Simulation summary

CsSnI2Br (P4/mmm), +2.4% biaxial strain in the (001) plane, other dimensions held by MACE-MPA-0+D3(BJ) (machine-learned potential) (remark: without LO-TO splitting) → highest Γ-point phonon frequency 49 cm-1
trigonal EuSnN₂ (P3m1), (0001) biaxial strain, ε = +1.6% by r2SCAN (remark: doubtful: the average over energy may be far from the value at the Fermi level itself, and can even change the other way) → electronic density of states near the Fermi level (within about 0.2 eV) 0.642 states/eV per atom
PdNi6 (R-3) by PBE → magnetic moment 0.6 μ_B/atom
trigonal Na₂Mn₂Ge₂O₇ (P3̄1m) by PBE+U → magnetic moment 0.0 μ_B/atom
rhombohedral Ga₄Cl₇ (R3̄m), at 4 GPa by rev-vdW-DF2 → harmonic mean of the directional hole effective masses 2.033 m0
tetragonal PtCoNi₆ (P4/mmm) by r2SCAN → magnetic moment 0.8 μ_B/atom
tetragonal Ta₂O₅ (I4/mmm) by PBE (remark: doubtful: it includes the strain energy of another functional's geometry) → E_form -2.8 eV per atom; vs expt.: Ta2O5 (phase not stated): formation enthalpy = -2031.8 kJ/mol
tetragonal Zr₂GeSiO₈ (P4̄m2), (100) in-plane biaxial strain of +3%, no out-of-plane cell relaxation by PBE0@PBE → theoretical energy gap 6.9 eV